Q: What does transition-state theory on r2SCAN+rVV10 give for methoxytrimethylsilane adsorbed on non-crystalline Si$_{3}$N$_{4}$ with 4.3 surface NH$_{2}$ and 4.3 surface NH per square nanometer (cell footprint 1.16 nm²) (remark: not checked against measurements; one patch of a glass that a learned potential made; the slab has a lower form)?
A: The activation energy for molecular desorption from the Arrhenius equation at 250 °C is 0.60 eV, the log10 of the prefactor of molecular desorption in s⁻¹ at 250 °C is 17.4, the log10(k$_{des}$/s⁻¹) for molecular desorption at 150 °C is 10.2, the log10(k$_{des}$/s⁻¹) for molecular desorption at 250 °C is 11.6, the log10(k$_{des}$/s⁻¹) for molecular desorption at 350 °C is 12.5 and the log10(k$_{des}$/s⁻¹) for molecular desorption at 450 °C is 13.1.

Task: estimate the transition-state theory on HSE06-D3(BJ)//r2SCAN+rVV10 result for MoCl5 adsorbed on amorphous HfO2 with 6.7 OH per nm² (1.19 nm² cell) (remark: not checked against measurements; includes a rearrangement of the surface; one patch of a glass that a learned potential made).
Answer: activation energy for molecular desorption from the Arrhenius equation at 250 °C 2.99 eV, log10(k$_{des}$/s⁻¹) for molecular desorption at 150 °C -17.7, log10(k$_{des}$/s⁻¹) for molecular desorption at 250 °C -10.8, log10(k$_{des}$/s⁻¹) for molecular desorption at 350 °C -6.2 and log10(k$_{des}$/s⁻¹) for molecular desorption at 450 °C -2.9